{"compound": "TiO2(B)", "system": "(001) slab, film 12.5 angstroms in thickness", "lab value": "TiO2 (rutile, P42/mnm): mean surface energy = 2.2 J/m² (anhydrous surface)", "method": "PBEsol", "surface energy [J/m2]": 0.6}
{"compound": "rock salt LuS", "system": "(110) slab, film 5.6 angstroms in thickness", "method": "PBEsol", "surface energy [J/m2]": 1.2}
{"compound": "TaNbC2", "space_group": "R-3m", "system": "(11-20) surface, 9.4 Å film", "method": "PBE", "remark": "doubtful: it includes the strain energy of another functional's geometry", "surface energy [J/m2]": 3.2}
{"compound": "orthorhombic PtF4", "space_group": "Fdd2", "system": "(010) slab, film 9.6 angstroms in thickness", "method": "optB88-vdW", "surface energy [J/m2]": 1.2}
{"compound": "trigonal ZrTi2N3", "space_group": "P-3m1", "system": "(10-10) slab, film 5.4 angstroms in thickness", "method": "SevenNet-0 (machine-learned potential)", "surface energy [J/m2]": 2.2}
{"compound": "orthorhombic Ta2VC3", "space_group": "Immm", "system": "(010) slab, film 10.9 angstroms in thickness", "method": "r2SCAN", "surface energy [J/m2]": 1.6}
{"compound": "monoclinic ordered Zr0.5Ti0.5GeSi", "space_group": "C2", "system": "(100) slab, film 6.6 angstroms in thickness", "method": "PBEsol", "surface energy [J/m2]": 1.7}
{"compound": "trigonal ordered AlP0.5As0.5", "space_group": "P3m1", "system": "(11-20) slab, film 9.9 angstroms in thickness", "method": "PET-MAD-S 1.6 (machine-learned potential)", "surface energy [J/m2]": 0.8}
{"compound": "Al4PAs2Sb", "space_group": "R3m", "system": "(11-20) surface, 6.1 Å film", "method": "PBE", "surface energy [J/m2]": 0.7}
{"compound": "hexagonal HfMoN2", "space_group": "P-6m2", "system": "(11-20) slab, film 9.1 angstroms in thickness", "method": "MACE-MPA-0 (machine-learned potential)", "surface energy [J/m2]": 1.1}
{"compound": "hexagonal CaAgP", "space_group": "P-62m", "system": "(10-10) slab, film 6.1 angstroms in thickness", "method": "PBE", "surface energy [J/m2]": 1.0}
{"compound": "L1₁-ordered PtCu", "system": "(11-20) slab, film 5.5 angstroms in thickness", "method": "LDA", "remark": "doubtful: it includes the strain energy of another functional's geometry", "surface energy [J/m2]": 2.7}
{"compound": "tetragonal RhPb2", "space_group": "I4/mcm", "system": "(101) slab, film 4.4 angstroms in thickness", "method": "PBEsol", "surface energy [J/m2]": 0.8}
{"compound": "H4NBr", "space_group": "P-43m", "system": "(110) surface, 11.2 Å film", "method": "PBE+D3(BJ)", "remark": "doubtful: it includes the strain energy of another functional's geometry", "surface energy [J/m2]": 0.3}
{"compound": "trigonal HfWC", "space_group": "P3m1", "system": "(11-20) slab, film 4.7 angstroms in thickness", "method": "PBE", "surface energy [J/m2]": 2.8}
{"compound": "MnP-type NiGe", "system": "(100) slab, film 5.3 angstroms in thickness", "method": "PBEsol", "surface energy [J/m2]": 1.9}